Computed values

reaction Al(Cp)* → Al* + (Cp)* on Al-terminated θ-CuAl2(001) precovered with 10.9 Al per nm², slab area 1.46 × 10⁻¹⁴ cm² per cell
functional: rev-vdW-DF2
Al–C distance in the transition state, breaking bond: 2.53 Å
abs(ν_imag) at the TS, rigid slab: 142 1/cm
total net Bader charge of the adsorbed species in the TS geometry: -0.87 e
ΔZPE‡ (forward): -0.05 eV

decomposition of adsorbed Al(CH₂CHCH₂)(C₂H₅) to adsorbed Al(CH₂CHCH₂) and adsorbed C₂H₅ on Al/Co-terminated CoAl(110)
functional: rev-vdW-DF2
Al–C distance in the transition state, breaking bond: 2.52 Å
abs(ν_imag) at the TS, rigid slab: 76 1/cm
total net Bader charge of the adsorbed species in the TS geometry: 0.42 e
ΔZPE‡ (forward): -0.08 eV

reaction Al(CH3)(Cp)* → Al(Cp)* + CH3* on Al/Ni-terminated NiAl(110)
functional: rev-vdW-DF2
Al–C distance in the transition state, breaking bond: 2.56 Å
abs(ν_imag) at the TS, rigid slab: 115 1/cm
total net Bader charge of the adsorbed species in the TS geometry: 0.11 e
ΔZPE‡ (forward): 0.02 eV